Computed values

Formula	Symmetry	Case	Functional	Hole mass (harmonic mean over directions) [m_e]	Energy relative to the unstrained cell [meV/atom]	Uniaxial stress, positive in tension [GPa]
Zn6S5Te	Cm	-1% uniaxial strain along [100]	DFT-PBE	0.319	0.783	-0.823